DFT results

ZrNbC₂ (I4₁/amd, tetragonal) by DFT (r2SCAN) -> net magnetic moment μ 0.00 μB per atom
MnO(OH) (Cmc21) by r2SCAN+U -> net magnetic moment μ 0.00 μB per atom
LiMn₃O₂F₃ (C2, monoclinic) by r2SCAN+U -> net magnetic moment μ 0.00 μB per atom
LiHSe (Ama2) by r2SCAN+rVV10 -> net magnetic moment μ 0.00 μB per atom
LiVO2F2 (P2/c) by r2SCAN+U -> net magnetic moment μ 0.00 μB per atom
AlSeBr (P2₁/c, monoclinic) by r2SCAN+D4 -> net magnetic moment μ 0.00 μB per atom
LuMoO₄(OH) (P1̄, triclinic) by DFT (r2SCAN) -> net magnetic moment μ 0.00 μB per atom
NH₄I₇ (R3m, rhombohedral) by DFT (r2SCAN) -> net magnetic moment μ 0.00 μB per atom
CaGeO3 (C2/c) by r2SCANh -> net magnetic moment μ 0.00 μB per atom
Tl₂HSBr (P2₁/m, monoclinic) by r2SCAN+rVV10 -> net magnetic moment μ 0.00 μB per atom
Fe2CoPdN (P4/mmm) by DFT (r2SCAN) -> net magnetic moment μ 1.56 μB per atom
Cs₂MgNiCl₆ (P3̄m1, trigonal) by r2SCAN+rVV10 -> net magnetic moment μ 0.00 μB per atom
FeV₂Se₄ (I4̄m2, tetragonal) by r2SCAN+rVV10 -> net magnetic moment μ 0.00 μB per atom
CuVF7 (P21/m) by r2SCAN+U -> net magnetic moment μ 0.00 μB per atom
TlMn₂FeSe₄ (P2, monoclinic) by DFT (r2SCAN) -> net magnetic moment μ 0.62 μB per atom
CrAsS₄ (C2/m, monoclinic) by DFT (PBE) -> net magnetic moment μ 0.00 μB per atom